Computed values

| crystal | system | method | remark | result |
|---|---|---|---|---|
| RuF5* → RuF4* + F* on Ru(0001) precovered with 4.9 C2H5/nm² | 1.02 nm² of surface per periodic cell | optB88-vdW//rev-vdW-DF2 | the same calculation in rev-vdW-DF2 missed its lab check on clean surfaces' barriers; the layer has a lower arrangement that the search missed; the search may have missed a lower arrangement of the layer; any barrier to entering the layer is left out; further bonds break past the saddle | energy of the transition state relative to the gas-phase reactant -4.39 eV |
| MoOCl4* → MoOCl3* + Cl* on Mo(321) precovered with 7.2 CO/nm² | 1.11 nm² of surface per periodic cell | rev-vdW-DF2 | this method missed its lab check on clean surfaces' barriers; the layer rearranges into a higher form than its reference, and a lower one may exist; any barrier to entering the layer is left out | energy of the transition state relative to the gas-phase reactant -4.15 eV |
| reaction Rh(CH2CHCHCH2)(Cp)* → Rh(cyclo[CCHCHCHCH])(CH2CHCHCH2)* + H* on Rh(111) precovered with 7.6 CO per nm² | 1.57 nm² of surface per periodic cell | optB88-vdW//rev-vdW-DF2 | the same calculation in rev-vdW-DF2 missed its lab check on clean surfaces' barriers; the barrier may be too low, as DFT didn't follow the whole path | energy of the transition state relative to the gas-phase reactant -1.68 eV; energy of the transition state less that on the clean surface, both relative to the gas 0.54 eV |
| the reaction CH3CH(CH3)OH* → CH3CH(CH2)OH* + H* on Ir(111) precovered with 1.9 (MeCp) per nm² | 1.61 nm² cell | rev-vdW-DF2 | this method missed its lab check on clean surfaces' barriers; any barrier to entering the layer is left out | energy of the transition state relative to the gas-phase reactant 0.14 eV |